Computed values

Np2TaRh9 in No. 164 by HSE06 (remark: doubtful) → mixing enthalpy with respect to Pm-3m NpRh3 and Pm-3m TaRh3 -3.777 meV per atom